formula  functional  remark  result
gaseous CdEt  PBE0-D3(BJ)  -  Cd-C bond length (central atom to ligand) 2.295 Å; IAO net atomic charge on the central cadmium atom 0.43 e; Bader charge of the central Cd atom 0.22 e
loss of Cl⁺ from gas-phase GeH2Cl2⁺ leaving neutral GeH2Cl  ωB97M-V//ωB97X-D3(BJ)  not checked against measurements  ΔE of dissociation at 0 K 6.15 eV